A Sr$_{\mathrm{Ca}}$ center (14-fold site) in Ca$_{9}$Sn$_{3}$O$_{2}$ (P$\bar{3}$m1) (1 of 18 replaced) was studied in HSE, where its calculated maximum gap around the Fermi energy equals 0.502 eV and its calculated HOMO-LUMO energy gap ΔE$_{HL}$ equals 0.502 eV.
Within PET-OMat-S (machine-learned potential), the (001) Ca$_{3}$RhCu surface (Pmmn) (6.5 Å slab) is found to have a γ$_{surf}$ of 0.47 J/m2.